DFT results

With r2SCAN-D4//ωB97X-D3(BJ), we obtain for the gas-phase ion-pair formation e⁻ + Ga(SiMe3)Cl2 → GaCl2⁻ + SiMe3⁺ + e⁻ (remark: not checked against measurements) a thermodynamic energy threshold E_thr at 0 K of 6.32 eV.
Calculations on the gas-phase EI fragmentation SiHCl2I + e⁻ → [SiHClI]⁺ + Cl + 2e⁻ with PBE0-D3(BJ)//ωB97X-D3(BJ) (remark: not checked against measurements) yield a thermodynamic energy threshold E_thr at 0 K of 12.14 eV.
Calculations on dissociative electron capture by AsCl to give As + Cl⁻ in the gas phase with PBE0-D3(BJ)//ωB97X-D3(BJ) (remark: not checked against measurements) yield a thermodynamic energy threshold E_thr at 0 K of -0.29 eV.
Calculations on the gas-phase dissociative ionization e⁻ + Rh(CO)(PF3) → Rh(PF3) + CO⁺ + 2 e⁻ with PBE0-D3(BJ)//ωB97X-D3(BJ) (remark: not checked against measurements) yield a thermodynamic energy threshold E_thr at 0 K of 15.62 eV.